DFT results

Si: the Si(001) surface with 1 B, 2 P and 1 H added, structure 163b91
functional: PBEsol
energy relative to the starting structure: -0.30 eV